First-principles data

Q: What does LAK give for monoclinic Hf5CP2N2 in #8 (remark: doubtful: it includes the strain energy of another functional's geometry)?
A: The E_mix (ref. Hf5CN4 and Hf5CP4, both I4/m) is 199.8 meV atom⁻¹.